Computed values

Q: What does r²SCAN give for SiGe5N8 (Cc) (-2.4% biaxial strain in the (001) plane, other dimensions held)?
A: The electron effective mass m* is 0.32 m0.